We ran r2SCAN+rVV10 on the (21-30)-plane 180° domain wall of wz-CuI (IDB* model, kink interval 2½ cells, step mechanism: kink motion, biaxial strain (in the plane perpendicular to the polarization axis): +3%) and found that its average bond length of Cu in the domain interior is 2.623 angstrom, its mean Cu bond length at the domain wall is 2.637 angstrom and its average Cu bond length in the activated state for wall propagation is 2.629 angstrom.
We ran r2SCAN+rVV10 on a Hf atom (in Cl3Hf; bonded to 3 Cl, and to 3 O of the surface) of the adsorbed product of the step O-H* + HfCl4 → O-HfCl3* + HCl on hydroxylated monoclinic HfO2(-111) surface (2.3 terminal OH/nm², 2.3 bridging OH/nm²) (θ = 0.76 nm⁻²) (remark: the product may have lower forms) and found that its shortest Hf-Cl bond distance is 2.35 angstrom, its maximum Hf–Cl bond length is 2.58 angstrom, its shortest adsorbate–surface Hf–O distance is 2.00 angstrom, its longest Hf–O bond length to the surface is 2.22 angstrom and its vertical offset Δz from the highest non-H atom of the pre-adsorption surface is 0.6 angstrom.